Simulation summary

Mn2HgS3 (Imm2); PET-OMat-S (machine-learned potential); energy of formation -0.41 eV per atom
TcNi3 (Pm-3m); r²SCAN (remark: doubtful); energy of formation 0.11 eV per atom